| Crystal | Space group | Case | Method | Ionization energy [eV] |
|---|---|---|---|---|
| rhombohedral NiBr<sub>2</sub> | R-3m, #166 | 2D form, 2L | rVV10 | 6.15 |